Calculated properties

Within ωB97M-V/SMD//B3LYP-D4, the aqueous cleavage of the Si-N bond of Si(NHSiH3)2F-NHSiH3 (a cluster model of silicon nitride) by H3PO4 with H3O⁺ (3 further explicit waters, etchant at 1 mol/L, its parts already together, associative path) (remark: this method missed its lab check; ωB97M-V's Si-N barriers are far below those from measured etch rates) is found to have a ΔG‡ at 25 °C (maximum rise in G from the reactants or any prior minimum) of 20.7 kJ mol⁻¹ and a decadic logarithm of the Eyring–Polanyi rate per bond in s⁻¹ at 25 °C with the pre-formed etchant complex at 1 mol dm⁻³ of 9.2.
the aqueous cleavage of the Si-O bond of SiF3-OB(OH)2 (a cluster model of borosilicate glass) by water (helped by H3PO4) (3 further explicit waters, etchant at 1 mol/L, associative path) was studied in r2SCAN-D4/SMD//B3LYP-D4 (remark: this method missed its lab check), where its ΔG‡ at 25 °C (maximum rise in G from the reactants or any prior minimum) equals 38.9 kJ mol⁻¹ and its common logarithm of the transition-state theory (TST) rate per bond per second in 1 molar etchant at 25 °C equals 6.0.
Si nitride Si-N scission by HF (Si(NH2)2(OH)-NH2 cluster, aqueous phase) (1 M etchant, 3 more waters treated explicitly, associative channel) was studied in DLPNO-CCSD(T)/CBS//B3LYP-D4 plus ωB97M-V/SMD solvation (remark: this method missed its lab check; ωB97M-V's Si-N barriers are far below those from measured etch rates), where its ΔG‡ at 25 °C (maximum rise in G from the reactants or any prior minimum) equals 19.9 kJ mol⁻¹ and its common logarithm of the transition-state theory (TST) rate per bond per second in 1 molar etchant at 25 °C equals 9.3.
Within ωB97M-V/SMD//B3LYP-D4, the aqueous cleavage of the Si-O bond of SiF3-OSi(OH)2F (a cluster model of SiO2) by HF (3 further explicit waters, etchant at 1 mol/L, associative path) (remark: this method missed its lab check) is found to have a ΔG‡ at 25 °C (maximum rise in G from the reactants or any prior minimum) of 21.4 kJ mol⁻¹, a common logarithm of the transition-state theory (TST) rate per bond per second in 1 molar etchant at 25 °C of 9.0 and a log_10 of the per-bond second-order Eyring rate constant (M⁻¹ s⁻¹) at 25 °C in the dilute limit of 9.0.
Si-Si bond cleavage in Si(OH)3-SiH3 (a cluster model of silicon) by OH⁻ in aqueous solution (1 M etchant, 4 more waters treated explicitly, associative channel) was studied in r2SCAN-D4/SMD//B3LYP-D4 (remark: this method missed its lab check), where its ΔG‡ at 25 °C (maximum rise in G from the reactants or any prior minimum) equals 55.6 kJ mol⁻¹ and its common logarithm of the transition-state theory (TST) rate per bond per second in 1 molar etchant at 25 °C equals 3.0.
Si–F cleavage through H3PO4-assisted water attack on Si(OH)3-F in aqueous solution (1 M etchant, 3 more waters treated explicitly, associative channel) was studied in ωB97M-V/SMD//B3LYP-D4 (remark: this method missed its lab check), where its ΔG‡ at 25 °C (maximum rise in G from the reactants or any prior minimum) equals 76.3 kJ mol⁻¹, its common logarithm of the transition-state theory (TST) rate per bond per second in 1 molar etchant at 25 °C equals -0.6 and its log_10 of the per-bond second-order Eyring rate constant (M⁻¹ s⁻¹) at 25 °C in the dilute limit equals -0.6.
Within PBE0-D3(BJ)/SMD//B3LYP-D4, the aqueous-phase H2O2 oxidation of the SiH2(OH)-SiH2F cluster model of Si at its Si-Si bond (3 additional explicit water molecules, 1 M etchant, stepwise oxidation) (remark: this method missed its lab check) is found to have a ΔG‡ at 25 °C (maximum rise in G from the reactants or any prior minimum) of 51.7 kJ mol⁻¹ and a common logarithm of the transition-state theory (TST) rate per bond per second in 1 molar etchant at 25 °C of 3.7.
the aqueous cleavage of the Sn-O bond of Sn(OH)3-OSn(OH)3 (a cluster model of SnO2) by F⁻ (3 further explicit waters, etchant at 1 mol/L, a path on which the metal first binds the new group) was studied in ωB97M-V/C-PCM//B3LYP-D4 (remark: this method missed its lab check; another path, with a much lower barrier, may be taken instead; the metal has fewer neighbors than in many solids, so may react far more easily than its film; the metal may hold too few waters; ωB97M-V's barriers on metals are below measured ones; forms with a further bridge, which can be much lower, were left out), where its ΔG‡ at 25 °C (maximum rise in G from the reactants or any prior minimum) equals 42.6 kJ mol⁻¹ and its common logarithm of the transition-state theory (TST) rate per bond per second in 1 molar etchant at 25 °C equals 5.3.
Si-O bond cleavage in Si(OH)3-OH by HF in aqueous solution (2 additional explicit water molecules, 1 M etchant, associative pathway, not the lowest path found) was studied in DLPNO-CCSD(T)/CBS//B3LYP-D4 plus ωB97M-V/SMD solvation (remark: this method missed its lab check), where its ΔG‡ at 25 °C (maximum rise in G from the reactants or any prior minimum) equals 76.9 kJ mol⁻¹.
the aqueous cleavage of the Si-O bond of Si(OH)3-OHf(OH)3 (a cluster model of a silicate of Hf) by HF (3 further explicit waters, etchant at 1 mol/L, associative path) was studied in LC-ωPBE-D3(BJ)/SMD//B3LYP-D4 (remark: this method missed its lab check; the metal has fewer neighbors than in many solids, so may react far more easily than its film; the metal may hold too few waters; forms with a further bridge, which can be much lower, were left out), where its ΔG‡ at 25 °C (maximum rise in G from the reactants or any prior minimum) equals 61.1 kJ mol⁻¹ and its common logarithm of the transition-state theory (TST) rate per bond per second in 1 molar etchant at 25 °C equals 2.1.
the breaking of the silicon–silicon bond in Si(GeH3)2(OH)-SiH3 (a molecular model of SiGe) by the HF2⁻ ion in water (1 M etchant, 3 more waters treated explicitly, associative channel) was studied in PBE0-D3(BJ)/SMD//B3LYP-D4 (remark: this method missed its lab check), where its ΔG‡ at 25 °C (maximum rise in G from the reactants or any prior minimum) equals 80.6 kJ mol⁻¹ and its common logarithm of the transition-state theory (TST) rate per bond per second in 1 molar etchant at 25 °C equals -1.3.
Si nitride Si-N scission by H3PO4 (Si(NH2)F2-NH2 cluster, aqueous phase) (3 additional explicit water molecules, 1 M etchant, associative pathway, not the lowest path found) was studied in PBE0-D3(BJ)/SMD//B3LYP-D4 (remark: this method missed its lab check; ωB97M-V's Si-N barriers are far below those from measured etch rates), where its ΔG‡ at 25 °C (maximum rise in G from the reactants or any prior minimum) equals 57.8 kJ mol⁻¹.
Within r2SCAN-D4/SMD//B3LYP-D4, Ge–H bond cleavage by F⁻ in the germanium cluster model GeH2(GeH3)–H in aqueous solution (extra explicit H2O: 3, etchant: 1 mol/L, pathway: direct, no adduct) (remark: this method missed its lab check; ωB97M-V's barriers for Ge and SiGe are far above those from measured etch rates) is found to have a ΔG‡ at 25 °C (maximum rise in G from the reactants or any prior minimum) of 157.3 kJ mol⁻¹ and a common logarithm of the transition-state theory (TST) rate per bond per second in 1 molar etchant at 25 °C of -14.8.
Within ωB97M-V/C-PCM//B3LYP-D4, the aqueous cleavage of the Ge-Ge bond of GeH2(GeH3)-GeH3 (a cluster model of germanium) by HF with H3O⁺ (3 further explicit waters, etchant at 1 mol/L, its parts already together, an alternative to the lowest path found, dissociative path) (remark: this method missed its lab check; rough, as a constrained structure stands in for a saddle; ωB97M-V's barriers for Ge and SiGe are far above those from measured etch rates) is found to have a ΔG‡ at 25 °C (maximum rise in G from the reactants or any prior minimum) of 201.4 kJ mol⁻¹.
Within ωB97M-V/C-PCM//B3LYP-D4, the splitting of the Si–Si linkage in Si(OH)3-SiH3 (a molecular model of silicon) by the combined action of HF and ethanoic acid in water (3 additional explicit water molecules, 1 M preassociated etchant, associative pathway) (remark: this method missed its lab check) is found to have a ΔG‡ at 25 °C (maximum rise in G from the reactants or any prior minimum) of 78.5 kJ mol⁻¹ and a decadic logarithm of the Eyring–Polanyi rate per bond in s⁻¹ at 25 °C with the pre-formed etchant complex at 1 mol dm⁻³ of -1.0.
Si–C scission (cluster: Si(OH)F2-CH3, model for: low-k SiCOH, etchant: aq. F⁻) (1 M etchant, 3 more waters treated explicitly, associative channel) was studied in PBE0-D3(BJ)/SMD//B3LYP-D4 (remark: this method missed its lab check), where its ΔG‡ at 25 °C (maximum rise in G from the reactants or any prior minimum) equals 153.3 kJ mol⁻¹ and its common logarithm of the transition-state theory (TST) rate per bond per second in 1 molar etchant at 25 °C equals -14.1.